Calculated properties

Within r2SCAN+rVV10 on rescaled rev-vdW-DF2 geometries, a substitutional Zr atom in the top layer of W(110) (remark: the same calculation in rev-vdW-DF2 missed its lab check on pure metals) is found to have a substitution energy (Zr taken from solid Zr, W returned to solid W) of -1.26 eV and a segregation energy (from the like site 4.4 Å deep, negative if this site is favored) of -1.30 eV. Within r2SCAN+rVV10 on rescaled rev-vdW-DF2 geometries, one Ni atom filling a monovacancy 1.4 Å beneath the Mo(100) surface (remark: the same calculation in rev-vdW-DF2 missed its lab check on pure metals) is found to have a substitution energy (Ni taken from ferromagnetic solid Ni, Mo returned to solid Mo) of 0.68 eV.